Al replacing Co at the Σ11 (113)[1-10] STGB in fluorite-structure CoSi$_{2}$, energetically preferred site, 0.94 nm² of boundary area per solute atom by r²SCAN => shortest Al-Co distance from the solute 2.50 Å, shortest Al-Si distance from the solute 2.51 Å, Voronoi volume of the Al solute 14.7 Å³